{"compound": "Bi1 H1 Rb1 Y1", "space_group": "R3m", "system": "fixed RbInBiH cell", "method": "HSE", "remark": "doubtful", "hole eff. mass (directional harmonic avg.) [m_e]": 1.426}
{"compound": "CH3F2NOS", "space_group": "P-1", "system": "-1% biaxial strain parallel to (100)", "method": "r²SCAN+D3(BJ)", "E(ε) − E(0) [meV/atom]": 0.124, "half-trace of the in-plane stress tensor (compression negative) [GPa]": -0.185}
{"compound": "Mn1 Pd2 Sn1", "space_group": "Fm-3m", "method": "HSE12s", "density of states N(E) averaged over approximately EF ± 0.2 eV [states/eV per atom]": 0.293, "spin polarization near the Fermi level [%]": -6.77, "maximum spin magnetic moment on a single atom [μ_B]": 4.494, "experiment": "ordered moment 4.2 μB (for Mn)"}
{"compound": "Cs4PtO4", "space_group": "C2/m", "system": "+3% biaxial strain in the (001) plane, other dimensions held", "method": "BLYP", "density of states N(E) averaged over approximately EF ± 0.2 eV [states/eV per atom]": 1.424}
{"compound": "NbMnGa", "space_group": "I4mm", "method": "GGA-PBEsol", "remark": "without LO-TO splitting", "highest-frequency Γ mode without LO–TO splitting [cm^-1]": 275}
{"compound": "Te8 W5", "space_group": "C2/m", "method": "AM05", "E_f [eV/atom]": 0.2}
{"compound": "Cr1 Hf5", "space_group": "Cmmm", "method": "EV93", "density of states N(E) averaged over approximately EF ± 0.2 eV [states/eV per atom]": 1.177}
{"compound": "ordered Cd0.25Zn0.75O", "space_group": "R-3m", "method": "r²SCAN", "threshold energy for strong absorption (10 per micrometer) [eV]": 2.911, "R(589 nm) [%]": 17.76, "589 nm refractive index": 2.455, "extinction coefficient at 589 nm": 0.062, "193 nm refractive index": 2.065, "extinction coefficient at 193 nm": 0.834}